Computed values

Mn1 N1 Ta1 (P4/nmm); DFT (r2SCAN); formation energy per atom: -0.78 eV atom⁻¹